r2SCAN run on Zr at the Σ9 (111)/(-1-15)[1-10] asymmetric tilt grain boundary in fcc Cu, most stable site, one solute atom per 1.00 nm² finished: solute-to-nearest-Cu distance for the Zr solute = 2.59 Å, Bader charge of solute Zr = 1.56 e, atomic volume of the Zr solute (Voronoi) = 14.1 Å³